First-principles data

## BiLi₂O₆Ta [R3], [0001]–[11-20] shear strain: +3%
revTPSS results
calculated band gap: 1.77 eV